First-principles data

Nb$_8$Si$_{11}$As$_5$(001) (space group #38) was studied in r2SCAN, where its surface energy equals 0.9 J/m2.
Within r2SCAN, ScAuGe(100) (space group #216) is found to have a surface energy of 1.3 J/m2.
Within r2SCAN, Hf$_3$Zr$_2$N$_4$(31$\bar{2}$) (space group #12) is found to have a surface energy of 1.6 J/m2.
Within r2SCAN, the (110) surface of VRu2Ir (space group Cmcm) is found to have a surface energy of 2.6 J/m2.
Within r2SCAN, half-Heusler TaIrSn(100) is found to have a surface energy of 2.5 J/m2.
MoIrPt$_7$(133) (space group #42) was studied in r2SCAN, where its surface energy equals 1.9 J/m2.
PdPtHg$_2$(151) (space group #63) was studied in r2SCAN, where its surface energy equals 0.8 J/m2.
The (11-23) surface of InGa3Se5 (space group P3m1) was studied in r2SCAN+rVV10, where its surface energy equals 0.6 J/m2.
Ti$_2$RuAu$_2$(001) (space group #139) was studied in r2SCAN, where its surface energy equals 1.6 J/m2.
Within r2SCAN, the (10-10) surface of AuHf3N2 (space group P63/mmc) is found to have a surface energy of 1.7 J/m2.
Within r2SCAN+rVV10, CsLa$_4$InTe$_4$(113) (space group #10) is found to have a surface energy of 0.5 J/m2.
Within r2SCAN, RbBa$_2$Sr$_2$Ca$_2$H$_5$S$_4$(001) (space group #139) is found to have a surface energy of 0.1 J/m2.